rhombohedral Al6Si5 (R-3c) (under uniaxial strain of +2% in the [0001] direction) was studied in LDA, where its calculated smallest direct gap equals 0.723 eV. rhombohedral cadmium cyanamide (R-3m) was studied in LDA, where its calculated smallest direct gap equals 2.271 eV. Within HSE, In2B2PAs3 (Cm) is found to have a calculated smallest direct gap of 0.419 eV. Within LAK, BaHSeI (P63mc) (on the lattice of BaHSI) is found to have a calculated smallest direct gap of 3.710 eV.